At the r2SCAN meta-GGA level, UMnB4 (Pbam) shows a number of 2p electrons per boron atom in filled states of 2.4 and an E_F-referenced center of mass of the occupied B 2p partial DOS of -4.55 eV.
At the r2SCAN meta-GGA level, Hf6NiAl2 (P-62m, #189) shows an interband contribution to ε_2 at 0.5 eV of 45, an interband contribution to ε_2 at 0.75 eV of 32, an interband contribution to ε_2 at 1 eV of 21, an interband contribution to ε_2 at 1.25 eV of 19, an interband contribution to ε_2 at 1.5 eV of 18 and an interband contribution to ε_2 at 2 eV of 21.
At the r2SCAN meta-GGA level, Sc3N2 (P-3m1, #164) shows a DOS at the Fermi level of 0.32 per eV per atom.
According to r2SCAN+rVV10 shifted to the HSE06 gap, C24H20Br2N2O4 (P-1, #2) has a refractive index at 589 nm at 32° to the c axis of 1.69, a refractive index at 589 nm for light polarized at 37° to b of 1.78 and a n (λ = 589 nm, E at 46° to a) of 1.95.
At the r2SCAN meta-GGA level, PdCu5Al6 (Cmmm, #65) shows an unscreened plasma frequency of 5.31 eV, a r.m.s. Fermi speed of 8.41 ×10⁵ m/s, a ρ·λ of 16.2 ×10⁻¹⁶ Ω m², a lowest plasma frequency ω_p of 4.97 eV, a plasma frequency along the direction where it is highest of 5.53 eV and a resistivity–mean free path product along the best axis of 14.6 ×10⁻¹⁶ Ω m².
According to r2SCAN meta-GGA, BaSn2 (Fd-3m) has a reflectivity (450 nm) of 50 %, a reflectivity (550 nm) of 58 %, a reflectivity (633 nm) of 68 % and a reflectivity (650 nm) of 68 %.
At the r2SCAN meta-GGA level, SrGeOSe2 (P2_12_12_1, #19) shows a slope of E_g versus pressure of -2.5 meV/GPa, a calculated hydrostatic deformation potential of the gap (dE_g/dlnV) of 0.06 eV, a calculated direct-gap volume deformation potential a_V of 0.06 eV and a bulk modulus of 24.4 GPa.
At the r2SCAN meta-GGA level, MnRuSi (Pnma, #62) shows a number of 3d electrons per manganese atom in filled states of 5.5, an E_F-referenced center of mass of the occupied Mn 3d partial DOS of -3.05 eV, a number of 4d electrons per ruthenium atom in filled states of 7.6, an E_F-referenced center of mass of the occupied Ru 4d partial DOS of -2.77 eV, a number of 3p electrons per silicon atom in filled states of 2.9 and an E_F-referenced center of mass of the occupied Si 3p partial DOS of -4.03 eV.
According to HSE06 hybrid DFT, Rb2CrO4 (Pnma, #62) has a calculated smallest direct gap of 4.60 eV and a calculated band gap in the presence of spin-orbit coupling of 4.60 eV.
At the r2SCAN meta-GGA level, Y4NiRh3 (Pmmm) shows a volume per atom of 20 A^3/atom.
According to r2SCAN+rVV10, TlLaSnBr6 (P-31c, #163) has an energy separation between the two highest valence bands of 0.29 eV.
According to HSE06 hybrid DFT, ScTiV2O6 (R3, #146) has a calculated smallest direct gap of 1.47 eV.